Computed values

Ga dangling bond (backed by two As and one O) with added F near the interface of Al2O3 on Ga-terminated GaAs(001), 0.7 Å into the GaAs from interface 1, the upper cation-terminated (001) face of GaAs against Al2O3 / DFT-HSE06 (remark: one site in one model; shallow levels aren't counted; a lower structure may be missing; the passivant also bonds to other atoms) / stable charge from the valence band maximum to the conduction band minimum of GaAs: 0.00 e